LDA predicts that Zr₃ScV₄Ge₄ (space group I4mm) has a D(E) averaged from about 0.4 eV below to about 0.4 eV above E_F of 0.670 states/eV per atom.

PBEsol gives Ca₄Zn₂Ni₃Ru (space group Cm) a D(E) averaged from about 0.4 eV below to about 0.4 eV above E_F of 0.616 states/eV per atom, a Hill shear modulus of 31.34 GPa, a Young's modulus E in the Hill approximation of 81.97 GPa, an ω_max(Γ) of the simulation cell of 230.8 1/cm, a mixing enthalpy with respect to Immm Ca₂ZnNi₂ and Immm Ca₂ZnRu₂ of 15.84 meV atom⁻¹ and a ν_H of 0.308.

AM05 gives Ti₂VBi (space group P4/mmm) a D(E) averaged from about 0.4 eV below to about 0.4 eV above E_F of 0.980 states/eV per atom.

PBEsol predicts that Ba₄CoCuO₆ (space group C2/m) has a D(E) averaged from about 0.4 eV below to about 0.4 eV above E_F of 0.359 states/eV per atom, a spin polarization ratio near the Fermi energy of -81.00 %, a Hill shear modulus of 34.13 GPa, a Young's modulus E in the Hill approximation of 90.13 GPa, an ω_max(Γ) of the simulation cell of 628.3 1/cm and a highest spin magnetic moment among all atomic sites of 1.498 μB.